| Crystal | System | Method | Remark | Result |
|---|---|---|---|---|
| (3-aminopropyl)triethoxysilane adsorbed on amorphous SiO2 with 2.1 OSiMe3 and 2.1 OH per nm² | associative (non-dissociative) adsorption at 0.69 nm⁻² | r2SCAN+rVV10 | not checked against measurements; distant slab atoms move, so it may depend on the cell's size; one small patch, and a learned potential made the glass; the surface is metastable, as it has a lower form | energy of adsorption, negative when adsorption is favorable -1.29 eV |
| amorphous Al2O3 with 7.2 OH per nm² | reaction [C5H7O2]* + Mo(NMe2)4 → NMe2* + [C5H7O2]Mo(NMe2)3* (Mo(NMe2)4 = tetrakis(dimethylamido)molybdenum) at a full inhibitor layer of acetylacetone (enol) (bound by Hacac + OH* → C5H7O2* + H2O; 3.6 per nm²), 1.11 nm² cell, gas at 10 Pa | transition-state theory on r2SCAN+rVV10 | not checked against measurements; a higher saddle may lie on the way; from a constrained structure, not a true saddle; in the adsorbed product the ligand only bridges to the surface; one patch of a glass that a learned potential made; the product can fall back, so it assumes a further step that takes 1 s; the slab has a lower form; with estimated vibrations | log10 of net reaction events per site per second at 150 °C, disregarding competing reactions -35.7; log10 of net reaction events per site per second at 250 °C, disregarding competing reactions -32.4; log10 of net reaction events per site per second at 350 °C, disregarding competing reactions -30.2 |
| a 4-atom Bi cluster on Cu(100) | lowest form found, unreacted with the surface | DFT-PBEsol | the same calculation in r2SCAN+rVV10 missed its lab check | binding energy per atom relative to isolated adatoms (positive = bound) 0.15 eV; detachment energy of one atom to an isolated adatom 0.32 eV; binding energy per atom relative to free atoms (positive = bound) 3.82 eV; fragmentation energy into adsorbed clusters of 2 and 2 atoms 0.15 eV |
| reaction 3 Al(CH3CH(CH2)CH3)3(g) + Ti(N(CH3)2)3Cp(g) → Al3Ti(s) + 9 CH3C(CH2)CH3(g) + 3 CH3NCH2(g) + 5/2 C2H4(g) + 7/2 H2(g) | - | ωB97M-V with measured sublimation enthalpies and rev-vdW-DF2's formation energy of the solid | this method missed its lab check | reaction enthalpy ΔH at T = 298 K 9.44 eV |
| C solute occupying an interstitial site at a Σ75 (3 -4 0)/(2 -11 10) asymmetric boundary in bcc Mo, θ = 52.2° | ML-potential energy ranking 11 of 140 (1 = lowest energy), solute loading 0.67 atoms per nm² | LAK + Landauer transport | the same calculation in r2SCAN missed its lab check on pure metals' clean boundaries | excess specific resistance relative to the clean boundary 0.044 fΩ m²; specific resistance 1.04 fΩ m²; mean electron reflectance with the (3 -4 0) grain as the incident side 54.6 %; mean electron reflectance with the (2 -11 10) grain as the incident side 53.9 %; Landauer conductance per unit area 0.5201 ×10¹⁵ S/m² |
| amorphous WO3 with 4.1 OH/nm² (model of the native oxide on W) | reaction O-H* + Hf(MeCp)2Me(OMe) → O-Hf(MeCp)2(OMe)* + CH4 (Hf(MeCp)2Me(OMe) = methoxo(methyl)bis(methylcyclopentadienyl)hafnium), supercell area of 1.46 nm² | rev-vdW-DF2//r2SCAN+rVV10 | not checked against measurements; one patch of a glass that a learned potential made | ΔE, separated reactants → adsorbed products -3.04 eV; reaction energy from the separated reactants to the separated products -2.82 eV; byproduct desorption energy, E_des 0.21 eV |
| bare TiN (100) substrate | O atom (in C5H2F5O2; bonded to H and C, and to Ti of the surface; donating an H bond to O) of reacted hexafluoroacetylacetone (enol) (split into C5H2F5O2 (on Ti) and F (on Ti)), θ = 0.86 nm⁻² | r2SCAN ΔSCF on r2SCAN+rVV10 geometries | not checked against measurements; other products may be lower | core-level O 1s binding-energy shift (relative to O bonded to H and C in gaseous Hhfac, after adding the adsorbate-free surface's work function) -3.60 eV; initial-state part of the O 1s shift (relative to O bonded to H and C in gaseous Hhfac, after adding the adsorbate-free surface's work function) -1.65 eV; final-state (screening) part of the O 1s shift (relative to O bonded to H and C in gaseous Hhfac, after adding the adsorbate-free surface's work function) -1.95 eV |
| amorphous In2O3 | O atom (bonded to 3 In; to 4 In without the defect; 2.84 Å from the defect) at an O vacancy holding one H (charge -1; as H on metal; the missing O was bonded to 3 In; nearest metals In at 1.8 Å, In at 1.9 Å, In at 2.2 Å, In at 3.5 Å and In at 3.5 Å) | DFT-r2SCAN | not checked against measurements; a learned potential made the glass; it may ionize in a larger cell; metals trap two of the electrons, and in HSE06 such forms are almost never as stable as charge +1; without the cell's charged background, about 0.2 eV higher per unit of positive charge; with the core hole its sign may differ | O 1s BE shift (initial state only) vs. mean O BE of the defect-free film 0.02 eV; initial-state ΔBE(O 1s) vs. the same atom without the defect -0.06 eV |
| wurtzite AlN with Y on 16.7% of the cation sites | stress-free, one quasi-random Al40Y8N48 cell | DFT-PBEsol | - | longitudinal acoustic velocity along c (open circuit) 8.97 km s⁻¹ |
| D023 Al3Zr(114) / 4 atomic planes of hcp Ru(0001) / D023 Al3Zr(114) junction | bottom electrode first and aligned with the top one, 2:18:2 matched surface cells, up to 3% strain, close-packed rows parallel | PBEsol + Landauer transport | the same calculation in r2SCAN missed its lab check on sharp joins of pure metals; an idealized interface; a lower structure may exist | specific resistance 3.10 fΩ m²; mean electron reflection probability 55.4 %; Landauer conductance per unit area 0.1787 ×10¹⁵ S/m² |
| amorphous InGaZnO4 of low density (5.53 g/cm³) | O atom (of a hydroxyl; neighbours Zn at 2.12 Å (which has 4 O), In at 2.17 Å (5 O), In at 2.21 Å (6 O); H at 0.986 Å; 0.99 Å from the defect) at interstitial H (charge +1; as a hydroxyl; nearest metals In at 2.5 Å, Zn at 2.6 Å, In at 2.6 Å, Zn at 2.7 Å and Ga at 2.9 Å) | HSE06 on r2SCAN geometries | such values missed their lab check; a learned potential made the glass; includes a lasting rearrangement of the glass | ¹⁷O quadrupolar coupling constant C_Q -4.63 MHz; asymmetry η_Q of the quadrupole coupling tensor 0.36 |
| amorphous Si4O5N2 | one HCl molecule, at one cell's lowest site, centred 3.14 Å from the nearest atom of the undisturbed glass, closest contact H to O 1.89 Å | PBE0-D3(BJ) on r2SCAN+rVV10 geometries | not checked against measurements; a learned potential made the glass; for the intact gas, which may also react with the glass | incorporation energy relative to the isolated gas species (negative if bound) -0.46 eV |